Computed values

Compound  Space group  Functional  Shear modulus [GPa]  Young's modulus [GPa]
tetragonal HfZrN₂  I4₁/amd, no. 141  DFT-r2SCAN  164  411
cubic Lu₂Ni₂O₇  Fd3̄m, no. 227  DFT-r2SCAN  125  315
tetragonal NaCa₁₂Sn₄SbTe₁₈  P4mm, no. 99  DFT-r2SCAN  24  60
tetragonal NaCaMgCo₂Ge₂  P4/nmm, no. 129  DFT-PBEsol  25  59